Computed values

## Au2 Ba4 O1 (space group P2_1/m)
MACE-MPA-0 (machine-learned potential) results
ΔH_f: -1.2 eV per atom

## Ir2 W1 (space group C2/m)
r2SCAN+rVV10 results
remark: doubtful: it includes the strain energy of another functional's geometry
ΔH_f: -0.2 eV per atom

## ordered Hf0.75Zr0.25S1.25Se0.75 (space group P3m1)
rev-vdW-DF2 results
ΔH_f: -1.6 eV per atom

## La1 Na2 Te4 Y1 (space group P2/m)
HSE06 results
ΔH_f: -1.6 eV per atom

## Sc5Ga3N8 (space group Cmmm)
mBEEF results
remark: doubtful: it includes the strain energy of another functional's geometry
ΔH_f: -1.3 eV per atom

## Ag1 Au2 In1 (space group Cmc2_1)
WC results
ΔH_f: -0.1 eV per atom

## HfMoS2Te2 (space group P3m1)
vdW-DF results
remark: doubtful: it includes the strain energy of another functional's geometry
ΔH_f: -0.8 eV per atom

## Al3 Cu4 (space group Immm)
AM05 results
remark: doubtful: it includes the strain energy of another functional's geometry
ΔH_f: -0.2 eV per atom